Calculated properties

r2SCAN meta-GGA predicts that rock-salt HfN has a density of states within about 0.4 eV of the Fermi level of 0.297 states/eV per atom and a highest zone-centre vibration of the computed cell of 505.8 cm⁻¹.
DFT (PBEsol) gives Mg substituting for Sc (site 3 of 3) in YSc3AlN5 (Cm) (1 in 9) a substitution energy of 3.36 eV.
LAK gives substitutional Y on the Sr site (Y_Sr) in Al4Sr (I4/mmm) (substitution level 1/5) (remark: doubtful: it includes the strain energy of another functional's geometry) a substitution energy of 0.11 eV.
DFT (PBEsol) gives an ultrathin sheet of Bi2Sb2Se3Te3 (remark: doubtful) an electron affinity of 4.81 eV.
RPBE predicts that Nb substituting for Mo (site 2 of 2) in W4Mo3N7 (P-6m2) (16.7% Nb) has a density of states within about 0.4 eV of the Fermi level of 0.519 states/eV per atom.
MACE-MPA-0 (machine-learned potential) gives the (100) surface of tetragonal WSi2 (I4/mmm) (8.1 Å film) a surface energy of 2.80 J/m².
DFT (PBE) gives a sheet of MnP2SnS6 an ionization energy of 5.24 eV.
PET-OMat-S (machine-learned potential) gives Co2FeMnLa4Si4 (I-42m) a shear modulus (Hill average) of 36.88 GPa, a Young's modulus (Hill average) of 75.80 GPa, a highest zone-centre vibration of the computed cell of 376.0 cm⁻¹ and an energy of mixing from La2MnCoSi2 and La2FeCoSi2 in the P-4m2 structure of 0.466 meV/atom.
MACE-MPA-0 (machine-learned potential) predicts that Sn3Cu2AuNi6 (P-3m1) has a shear modulus (Hill average) of 27.13 GPa, a Young's modulus (Hill average) of 76.85 GPa, an elastic constant C11 of 240.8 GPa, an elastic constant C12 of 124.3 GPa, an elastic constant C13 of 102.3 GPa and an elastic constant C33 of 239.6 GPa.
DFT (PBEsol) predicts that an AlScN2(110) slab (P4/mmm) (film 4.3 angstroms in thickness) has a surface energy of 1.22 J/m².
DFT (PBE) predicts that an YLa3(0001) slab (P6_3/mmc) (film 6.0 angstroms in thickness) has a work function of 3.23 eV.
rev-vdW-DF2 gives a sheet of WSTe (R3m) (1 layer) (remark: doubtful) an ionization energy of 5.80 eV.